DFT results

HfLaTaO<sub>x</sub> glass (Hf:La:Ta = 55:36:9) by r2SCAN+rVV10 (remark: a learned potential made the glass) => harmonic lattice specific heat C<sub>V</sub> at 500 K 0.334 J g⁻¹ K⁻¹, harmonic lattice specific heat C<sub>V</sub> at 600 K 0.343 J g⁻¹ K⁻¹
amorphous Sb60As8S32 by r2SCAN+rVV10 (remark: a learned potential made the glass) => harmonic lattice specific heat C<sub>V</sub> at 100 K 0.199 J g⁻¹ K⁻¹, harmonic lattice specific heat C<sub>V</sub> at 150 K 0.234 J g⁻¹ K⁻¹, harmonic lattice specific heat C<sub>V</sub> at 200 K 0.251 J g⁻¹ K⁻¹, harmonic lattice specific heat C<sub>V</sub> at 250 K 0.260 J g⁻¹ K⁻¹, harmonic lattice specific heat C<sub>V</sub> at room temperature 0.266 J g⁻¹ K⁻¹, harmonic lattice specific heat C<sub>V</sub> at 400 K 0.271 J g⁻¹ K⁻¹
amorphous Al49Y29Hf22 oxide by r2SCAN+rVV10 (remark: a learned potential made the glass) => harmonic lattice specific heat C<sub>V</sub> at 500 K 0.544 J g⁻¹ K⁻¹, harmonic lattice specific heat C<sub>V</sub> at 600 K 0.566 J g⁻¹ K⁻¹
Si<sub>0.685</sub>B<sub>0.137</sub>N<sub>0.178</sub>:H glass (27 at.% H, 1.971 g/cm3) by r2SCAN+rVV10 (remark: a learned potential made the glass) => harmonic lattice specific heat C<sub>V</sub> at 500 K 1.10 J g⁻¹ K⁻¹, harmonic lattice specific heat C<sub>V</sub> at 600 K 1.17 J g⁻¹ K⁻¹
SnZnHfGeO<sub>x</sub> glass (Sn:Zn:Hf:Ge = 68:14:12:6) by r2SCAN+rVV10 (remark: a learned potential made the glass) => harmonic lattice specific heat C<sub>V</sub> at 500 K 0.437 J g⁻¹ K⁻¹, harmonic lattice specific heat C<sub>V</sub> at 600 K 0.452 J g⁻¹ K⁻¹
AlHfSiO<sub>x</sub> glass (Al:Hf:Si = 55:35:10) by r2SCAN+rVV10 (remark: a learned potential made the glass) => harmonic lattice specific heat C<sub>V</sub> at 500 K 0.535 J g⁻¹ K⁻¹, harmonic lattice specific heat C<sub>V</sub> at 600 K 0.560 J g⁻¹ K⁻¹
amorphous Si79Al12Zr9 oxynitride with 66% N by r2SCAN+rVV10 (remark: a learned potential made the glass) => harmonic lattice specific heat C<sub>V</sub> at 100 K 0.180 J g⁻¹ K⁻¹, harmonic lattice specific heat C<sub>V</sub> at 150 K 0.321 J g⁻¹ K⁻¹, harmonic lattice specific heat C<sub>V</sub> at 200 K 0.449 J g⁻¹ K⁻¹, harmonic lattice specific heat C<sub>V</sub> at 250 K 0.558 J g⁻¹ K⁻¹, harmonic lattice specific heat C<sub>V</sub> at room temperature 0.650 J g⁻¹ K⁻¹, harmonic lattice specific heat C<sub>V</sub> at 400 K 0.787 J g⁻¹ K⁻¹
Al-Si-O-N glass (cation ratio Al:Si = 60:40, N/(N+O) = 0.27) by r2SCAN+rVV10 (remark: a learned potential made the glass) => harmonic lattice specific heat C<sub>V</sub> at 100 K 0.214 J g⁻¹ K⁻¹, harmonic lattice specific heat C<sub>V</sub> at 150 K 0.379 J g⁻¹ K⁻¹, harmonic lattice specific heat C<sub>V</sub> at 200 K 0.526 J g⁻¹ K⁻¹, harmonic lattice specific heat C<sub>V</sub> at 250 K 0.650 J g⁻¹ K⁻¹, harmonic lattice specific heat C<sub>V</sub> at room temperature 0.751 J g⁻¹ K⁻¹, harmonic lattice specific heat C<sub>V</sub> at 400 K 0.898 J g⁻¹ K⁻¹
SiC glass (atomic ratio Si:C = 73:27, 2.223 g/cm3) by r2SCAN+rVV10 (remark: a learned potential made the glass) => harmonic lattice specific heat C<sub>V</sub> at 100 K 0.250 J g⁻¹ K⁻¹, harmonic lattice specific heat C<sub>V</sub> at 150 K 0.429 J g⁻¹ K⁻¹, harmonic lattice specific heat C<sub>V</sub> at 200 K 0.571 J g⁻¹ K⁻¹, harmonic lattice specific heat C<sub>V</sub> at 250 K 0.677 J g⁻¹ K⁻¹, harmonic lattice specific heat C<sub>V</sub> at room temperature 0.756 J g⁻¹ K⁻¹, harmonic lattice specific heat C<sub>V</sub> at 400 K 0.859 J g⁻¹ K⁻¹
GaZnO<sub>x</sub> glass (Ga:Zn = 65:35) by r2SCAN+rVV10 (remark: a learned potential made the glass) => harmonic lattice specific heat C<sub>V</sub> at 500 K 0.579 J g⁻¹ K⁻¹, harmonic lattice specific heat C<sub>V</sub> at 600 K 0.598 J g⁻¹ K⁻¹
Ga–As–Te glass (10 at.% Ga, 16 at.% As and 74 at.% Te) by r2SCAN+rVV10 (remark: a learned potential made the glass) => harmonic lattice specific heat C<sub>V</sub> at 100 K 0.177 J g⁻¹ K⁻¹, harmonic lattice specific heat C<sub>V</sub> at 150 K 0.198 J g⁻¹ K⁻¹, harmonic lattice specific heat C<sub>V</sub> at 200 K 0.207 J g⁻¹ K⁻¹, harmonic lattice specific heat C<sub>V</sub> at 250 K 0.211 J g⁻¹ K⁻¹, harmonic lattice specific heat C<sub>V</sub> at room temperature 0.214 J g⁻¹ K⁻¹, harmonic lattice specific heat C<sub>V</sub> at 400 K 0.217 J g⁻¹ K⁻¹
an amorphous solid of 12.2% Y2O3, 22.0% Al2O3, 65.8% SiO2 by moles by r2SCAN+rVV10 (remark: a learned potential made the glass) => harmonic lattice specific heat C<sub>V</sub> at 100 K 0.235 J g⁻¹ K⁻¹, harmonic lattice specific heat C<sub>V</sub> at 150 K 0.373 J g⁻¹ K⁻¹, harmonic lattice specific heat C<sub>V</sub> at 200 K 0.488 J g⁻¹ K⁻¹, harmonic lattice specific heat C<sub>V</sub> at 250 K 0.581 J g⁻¹ K⁻¹, harmonic lattice specific heat C<sub>V</sub> at room temperature 0.657 J g⁻¹ K⁻¹, harmonic lattice specific heat C<sub>V</sub> at 400 K 0.768 J g⁻¹ K⁻¹
Ag–Se glass (24 at.% Ag and 76 at.% Se) by r2SCAN+rVV10 (remark: a learned potential made the glass) => harmonic lattice specific heat C<sub>V</sub> at 500 K 0.287 J g⁻¹ K⁻¹, harmonic lattice specific heat C<sub>V</sub> at 600 K 0.288 J g⁻¹ K⁻¹
amorphous In54Sn46 oxide by r2SCAN+rVV10 (remark: a learned potential made the glass) => harmonic lattice specific heat C<sub>V</sub> at 500 K 0.426 J g⁻¹ K⁻¹, harmonic lattice specific heat C<sub>V</sub> at 600 K 0.439 J g⁻¹ K⁻¹
Fe–Co–Ta–B glass (39 at.% Fe, 31 at.% Co, 10 at.% Ta and 20 at.% B) by r2SCAN (remark: a learned potential made the glass) => harmonic lattice specific heat C<sub>V</sub> at 500 K 0.390 J g⁻¹ K⁻¹, harmonic lattice specific heat C<sub>V</sub> at 600 K 0.396 J g⁻¹ K⁻¹
aluminum lanthanum oxide glass (Al<sub>0.77</sub>La<sub>0.23</sub>O<sub>1.5</sub>) by r2SCAN+rVV10 (remark: a learned potential made the glass) => harmonic lattice specific heat C<sub>V</sub> at 500 K 0.694 J g⁻¹ K⁻¹, harmonic lattice specific heat C<sub>V</sub> at 600 K 0.726 J g⁻¹ K⁻¹
Sb–Te–Se glass (23 at.% Sb, 38 at.% Te and 39 at.% Se) by r2SCAN+rVV10 (remark: a learned potential made the glass) => harmonic lattice specific heat C<sub>V</sub> at 500 K 0.230 J g⁻¹ K⁻¹, harmonic lattice specific heat C<sub>V</sub> at 600 K 0.231 J g⁻¹ K⁻¹
aluminum yttrium oxide glass (Y/(Al+Y) = 0.47) by r2SCAN+rVV10 (remark: a learned potential made the glass) => harmonic lattice specific heat C<sub>V</sub> at 500 K 0.678 J g⁻¹ K⁻¹, harmonic lattice specific heat C<sub>V</sub> at 600 K 0.705 J g⁻¹ K⁻¹
HfLuO<sub>x</sub> glass (Hf:Lu = 50:50) by r2SCAN+rVV10 (remark: a learned potential made the glass) => harmonic lattice specific heat C<sub>V</sub> at 100 K 0.119 J g⁻¹ K⁻¹, harmonic lattice specific heat C<sub>V</sub> at 150 K 0.171 J g⁻¹ K⁻¹, harmonic lattice specific heat C<sub>V</sub> at 200 K 0.211 J g⁻¹ K⁻¹, harmonic lattice specific heat C<sub>V</sub> at 250 K 0.241 J g⁻¹ K⁻¹, harmonic lattice specific heat C<sub>V</sub> at room temperature 0.262 J g⁻¹ K⁻¹, harmonic lattice specific heat C<sub>V</sub> at 400 K 0.289 J g⁻¹ K⁻¹
titanium barium zirconium oxide glass (Ba/(Ti+Ba+Zr) = 0.1, Zr/(Ti+Ba+Zr) = 0.05) by r2SCAN+rVV10 (remark: a learned potential made the glass) => harmonic lattice specific heat C<sub>V</sub> at 500 K 0.714 J g⁻¹ K⁻¹, harmonic lattice specific heat C<sub>V</sub> at 600 K 0.740 J g⁻¹ K⁻¹
HfLaTiO<sub>x</sub> glass (Hf:La:Ti = 51:37:12) by r2SCAN+rVV10 (remark: a learned potential made the glass) => harmonic lattice specific heat C<sub>V</sub> at 500 K 0.360 J g⁻¹ K⁻¹, harmonic lattice specific heat C<sub>V</sub> at 600 K 0.370 J g⁻¹ K⁻¹
Si-Ba-O-N glass (cation ratio Si:Ba = 63:37, N/(N+O) = 0.51) by r2SCAN+rVV10 (remark: a learned potential made the glass) => harmonic lattice specific heat C<sub>V</sub> at 500 K 0.542 J g⁻¹ K⁻¹, harmonic lattice specific heat C<sub>V</sub> at 600 K 0.570 J g⁻¹ K⁻¹
amorphous Si95N5 at 2.368 g/cm³ by r2SCAN+rVV10 (remark: a learned potential made the glass) => harmonic lattice specific heat C<sub>V</sub> at 100 K 0.291 J g⁻¹ K⁻¹, harmonic lattice specific heat C<sub>V</sub> at 150 K 0.457 J g⁻¹ K⁻¹, harmonic lattice specific heat C<sub>V</sub> at 200 K 0.580 J g⁻¹ K⁻¹, harmonic lattice specific heat C<sub>V</sub> at 250 K 0.665 J g⁻¹ K⁻¹, harmonic lattice specific heat C<sub>V</sub> at room temperature 0.724 J g⁻¹ K⁻¹, harmonic lattice specific heat C<sub>V</sub> at 400 K 0.794 J g⁻¹ K⁻¹
amorphous Nb37W36La20Si7 oxide by r2SCAN+rVV10 (remark: a learned potential made the glass) => harmonic lattice specific heat C<sub>V</sub> at 500 K 0.440 J g⁻¹ K⁻¹, harmonic lattice specific heat C<sub>V</sub> at 600 K 0.457 J g⁻¹ K⁻¹
SiAlO<sub>x</sub> glass (Si:Al = 59:41) by r2SCAN+rVV10 (remark: a learned potential made the glass) => harmonic lattice specific heat C<sub>V</sub> at 100 K 0.261 J g⁻¹ K⁻¹, harmonic lattice specific heat C<sub>V</sub> at 150 K 0.419 J g⁻¹ K⁻¹, harmonic lattice specific heat C<sub>V</sub> at 200 K 0.552 J g⁻¹ K⁻¹, harmonic lattice specific heat C<sub>V</sub> at 250 K 0.664 J g⁻¹ K⁻¹, harmonic lattice specific heat C<sub>V</sub> at room temperature 0.756 J g⁻¹ K⁻¹, harmonic lattice specific heat C<sub>V</sub> at 400 K 0.895 J g⁻¹ K⁻¹
In–Ge–Se glass (6 at.% In, 23 at.% Ge and 71 at.% Se) by r2SCAN+rVV10 (remark: a learned potential made the glass) => harmonic lattice specific heat C<sub>V</sub> at 100 K 0.213 J g⁻¹ K⁻¹, harmonic lattice specific heat C<sub>V</sub> at 150 K 0.256 J g⁻¹ K⁻¹, harmonic lattice specific heat C<sub>V</sub> at 200 K 0.277 J g⁻¹ K⁻¹, harmonic lattice specific heat C<sub>V</sub> at 250 K 0.289 J g⁻¹ K⁻¹, harmonic lattice specific heat C<sub>V</sub> at room temperature 0.296 J g⁻¹ K⁻¹, harmonic lattice specific heat C<sub>V</sub> at 400 K 0.303 J g⁻¹ K⁻¹
As–Sb–Se glass (42 at.% As, 6 at.% Sb and 52 at.% Se) by r2SCAN+rVV10 (remark: a learned potential made the glass) => harmonic lattice specific heat C<sub>V</sub> at 500 K 0.307 J g⁻¹ K⁻¹, harmonic lattice specific heat C<sub>V</sub> at 600 K 0.308 J g⁻¹ K⁻¹
amorphous W74Ni26 by r2SCAN (remark: a learned potential made the glass) => harmonic lattice specific heat C<sub>V</sub> at 500 K 0.162 J g⁻¹ K⁻¹, harmonic lattice specific heat C<sub>V</sub> at 600 K 0.163 J g⁻¹ K⁻¹
Hf–Zr–Al–Ta–O glass (14.9 at.% Hf, 10.8 at.% Zr, 5.4 at.% Al, 2.7 at.% Ta and 66.2 at.% O) by r2SCAN+rVV10 (remark: a learned potential made the glass) => harmonic lattice specific heat C<sub>V</sub> at 500 K 0.412 J g⁻¹ K⁻¹, harmonic lattice specific heat C<sub>V</sub> at 600 K 0.427 J g⁻¹ K⁻¹
W–Zr–Ti–Si glass (61 at.% W, 13 at.% Zr, 9 at.% Ti and 17 at.% Si) by r2SCAN (remark: a learned potential made the glass) => harmonic lattice specific heat C<sub>V</sub> at 100 K 0.116 J g⁻¹ K⁻¹, harmonic lattice specific heat C<sub>V</sub> at 150 K 0.145 J g⁻¹ K⁻¹, harmonic lattice specific heat C<sub>V</sub> at 200 K 0.160 J g⁻¹ K⁻¹, harmonic lattice specific heat C<sub>V</sub> at 250 K 0.169 J g⁻¹ K⁻¹, harmonic lattice specific heat C<sub>V</sub> at room temperature 0.174 J g⁻¹ K⁻¹, harmonic lattice specific heat C<sub>V</sub> at 400 K 0.179 J g⁻¹ K⁻¹
amorphous Si89Zr11 oxide by r2SCAN+rVV10 (remark: a learned potential made the glass; the cells have voids) => harmonic lattice specific heat C<sub>V</sub> at 500 K 0.883 J g⁻¹ K⁻¹, harmonic lattice specific heat C<sub>V</sub> at 600 K 0.940 J g⁻¹ K⁻¹
Si–Te–Se glass (9 at.% Si, 62 at.% Te and 29 at.% Se) by r2SCAN+rVV10 (remark: a learned potential made the glass) => harmonic lattice specific heat C<sub>V</sub> at 500 K 0.234 J g⁻¹ K⁻¹, harmonic lattice specific heat C<sub>V</sub> at 600 K 0.236 J g⁻¹ K⁻¹